GdHI₂ [P6₃/mmc] was studied in r2SCAN+rVV10, where its magnetic moment per atom equals 0.0 μB per atom.